First-principles data

Within r2SCAN, GeO2 (Pbcn) is found to have a ρ_calc of 6.29 g/cm³, an energy relative to the most stable decomposition products of 26 meV per atom and a cohesive energy of the solid of 4.98 eV per atom. Measurements on GeO2 (phase not stated) find a cohesive energy of 5.01 eV per atom (heats of formation). Measurements on GeO2 (rutile, P42/mnm) find a density of 6.286 g/cm³ (293 K, X-ray).